First-principles data

r2SCAN meta-GGA run on AuAlS2 (space group P63/mmc) finished: electron DOS mass mde = 0.66 m₀, NC (300 K) = 1.3e+19 cm⁻³, CB1–CB2 separation = 0.87 eV, hole mass = 0.72 m₀, hole density-of-states effective mass = 2.8 m₀, effective DOS Nv (T = 300 K) = 1.2e+20 cm⁻³